When Ag₂Mg₂AsO₆ (C2/m) is calculated with DFT-HSE06, the computed gap of one spin is 3.44 eV.
When La₃Ti₄O₁₂ (Amm2) is calculated with DFT-HSE06, the computed gap of one spin is 4.29 eV.